We ran DFT-r2SCAN on a Zn atom (bonded to 5 O; to 4 O without the defect; 2.65 Å from the defect) at interstitial H (charge -1; as a hydroxyl; nearest metals Ga at 2.6 Å, Zn at 2.6 Å, Zn at 2.7 Å, In at 3.0 Å and Ga at 3.2 Å) in a-InGaZnO4 (remark: such values missed their lab check; a learned potential made the glass; it may ionize in a larger cell; metals trap two of the electrons, and in HSE06 such forms are almost never as stable as charge +1; includes a lasting rearrangement of the glass) and found that its C_Q(⁶⁷Zn) is 28.8 MHz and its quadrupole asymmetry parameter η is 0.41.